- quartz (SiO2) (P3221), Zr_{Si}–Va_{Si} complex, in its lowest form at each charge: HSE06 hybrid DFT (remark: depends on the cell's size; energies and stresses disagree on it; not checked against measurements) defect relaxation volume in charge state -1 at EF = E_VBM 4.0 Å3, relaxation volume at charge -1, Fermi level at the bottom of the conduction band -12.8 Å3
- HfZrO4 (Pc), La_{Zr}–W_{Hf} complex, an ordered alloy, in its lowest form at each charge: HSE06 hybrid DFT (remark: not checked against measurements) defect relaxation volume in charge state +1 at EF = E_VBM 10.2 Å3, relaxation volume at charge +1, Fermi level at the bottom of the conduction band 12.0 Å3, change in formation energy per unit tensile biaxial strain in the (001) plane for charge state +1 with the Fermi level at the valence band maximum -202 meV/%, dE^f/dε under [100] uniaxial tension, charge state +1, EF = EV -97 meV/%
- corundum (Al2O3), C_{O}–Ge_{Al} complex, in its lowest form at each charge: DD-r2SCAN (remark: not checked against measurements) defect relaxation volume in charge state -1 at EF = E_VBM 8.7 Å3, relaxation volume at charge -1, Fermi level at the bottom of the conduction band 0.7 Å3, change in formation energy per unit tensile biaxial strain in the (001) plane for charge state -1 with the Fermi level at the valence band maximum -346 meV/%, rate of change of the formation energy with uniaxial-stress tensile strain along [100], q = -1, Fermi energy at the valence band edge, lowest value over orientations -144 meV/%, upper limit over orientations of the formation energy vs. tensile strain slope, uniaxial stress along [100], charge -1, Fermi energy at the valence band edge -106 meV/%
- 4H-SiC, C_{i}–C_{i} complex, in its lowest form at each charge: DD-r2SCAN (remark: not checked against measurements) defect relaxation volume for q = 0 21.6 Å3, strain derivative of the formation energy in charge state 0 under tensile biaxial strain in the (001) plane -805 meV/%, lowest slope of formation energy vs. tensile strain among defect orientations, uniaxial stress along [100], charge 0 -466 meV/%, dE_f/dε for uniaxial stress ∥ [100] (ε > 0 in tension, q = 0, max. over orientations) -30 meV/%
- monoclinic HfO2, N_{O}–Ta_{Hf} complex, in its lowest form at each charge: r2SCAN meta-GGA (remark: the pair may not be bound; not checked against measurements) defect relaxation volume in charge state +3 at EF = E_VBM 0.0 Å3, relaxation volume at charge +3, Fermi level at the bottom of the conduction band 2.7 Å3
- zincblende GaAs (F-43m), Zr_{Ga}, in its lowest form at each charge: DD-r2SCAN defect relaxation volume for q = 0 14.2 Å3, lower bound over defect orientations of the formation energy change per unit tensile biaxial strain in the (001) plane, defect charge 0 -91 meV/%, maximum dE_f/dε over defect orientations for biaxial tensile strain in the (001) plane, charge state 0 -47 meV/%, lowest slope of formation energy vs. tensile strain among defect orientations, uniaxial stress along [110], charge 0 -45 meV/%, dE_f/dε for uniaxial stress ∥ [110] (ε > 0 in tension, q = 0, max. over orientations) -23 meV/%